1. MnFeGe2 (space group Pmn21): r2SCAN meta-GGA net magnetic moment 1.2 μB/atom
2. YIn4N5 (space group Cmc21): r2SCAN meta-GGA net magnetic moment 0.0 μB/atom
3. Cr6PdGa4 (space group P4/mmm): r2SCAN meta-GGA (remark: the magnetic order is undecided) net magnetic moment 0.0 μB/atom
4. NiFe2O4 (space group Ima2): r²SCAN+U net magnetic moment 1.1 μB/atom; vs experiment: NiFe2O4 (inverse spinel, Fd-3m): saturation moment per atom = 0.329 μB (extrapolated to 0 K)
5. rhombohedral BiFeO3: r²SCAN+rVV10 net magnetic moment 0.0 μB/atom; vs experiment: BiFeO3 (perovskite): saturation moment per atom = 0.01 μB (in a saturating field, 5 K, weak ferromagnetism of canted antiferromagnet, epitaxial film, SQUID magnetometry)
6. Ba2Ca3O5 (space group R-3m): r2SCAN meta-GGA net magnetic moment 0.0 μB/atom
7. ScMgNi5 (space group P3m1): r2SCAN meta-GGA (remark: the magnetic order is undecided) net magnetic moment 0.2 μB/atom
8. Ta3Nb6Mo (space group P21/m): r2SCAN meta-GGA net magnetic moment 0.0 μB/atom
9. ZrTi3Mn6Cu2 (space group P3m1): r2SCAN meta-GGA net magnetic moment 1.2 μB/atom
10. Fe2ZrO5 (space group Cmcm): r²SCAN+U net magnetic moment 0.0 μB/atom
11. cubic ZrO2 (space group Fm-3m): r²SCAN+rVV10 net magnetic moment 0.0 μB/atom
12. LaNiMn2N3 (space group P6322): r2SCAN meta-GGA net magnetic moment 0.0 μB/atom
13. Cu2Ni3S4 (space group P-3m1): r²SCAN+rVV10 net magnetic moment 0.0 μB/atom
14. YCrMoN4 (space group P21/m): r2SCAN meta-GGA net magnetic moment 0.0 μB/atom
15. CoPdZn2 (space group I4/mmm): r2SCAN meta-GGA net magnetic moment 0.0 μB/atom
16. YScO2(O2) (space group P-1): r2SCAN meta-GGA net magnetic moment 0.0 μB/atom